Computed values

Compound & Case & Theory & Remark & Result \\
\hline
thermal atomic layer deposition of Ni on Ni(111) from NiCl2 and Al(CH3)3, with NiCl2 dosed first & doses: 10 Pa for 2 s then 100 Pa for 10 s, with 5 s purges & a mean-field microkinetic model on RPBE//rev-vdW-DF2 (worse than guessing on published processes) & this model missed its lab check; growth may be false or begin too cold, as the functionals may put it too far downhill; saturation is unsure, as dense layers rebuild the surface; self-limited growth, with solid C favoured; not yet steady & net Ni GPC at 400 °C 0.26 atoms/nm² \\
sequential thermal exposure of Ni/Si-terminated NiSi(010) (axes b < a < c) to Ni(CH2CHCH2)2 and then SiH3Cl for NiSi ALD & doses: 10 Pa for 2 s then 100 Pa for 10 s, with 5 s purges & a mean-field microkinetic model on r2SCAN+rVV10//rev-vdW-DF2 (worse than guessing on published processes) & this model missed its lab check; growth from the precursor alone may be false; the precursor already loosens a ligand as it lands; the model has no sink for the precursor's carbon, so any that stays limits growth; some by-products' volatility is assumed; saturation is unsure, as dense layers rebuild the surface; self-limited growth, off the film's composition, with solid SiC favoured & net Ni GPC at 100 °C 3.3 atoms/nm²; net Si GPC at 100 °C 5.0 atoms/nm² \\
thermal (non-plasma) ALD process for NiSi2 on Si-terminated NiSi2(111) with sequential bis(ethylcyclopentadienyl)nickel and SiH2I2 exposures & doses: 10 Pa for 2 s then 100 Pa for 10 s, with 5 s purges & a mean-field microkinetic model on rev-vdW-DF2 (worse than guessing on published processes) & this model missed its lab check; growth from the precursor alone may be false; the model has no sink for the precursor's carbon, so any that stays limits growth; saturation is unsure, as dense layers rebuild the surface; no growth of NiSi2; that may be false, as this functional puts deposition too far uphill & net Ni GPC at 100 °C 0.065 atoms/nm²; net Si GPC at 100 °C 0.00 atoms/nm² \\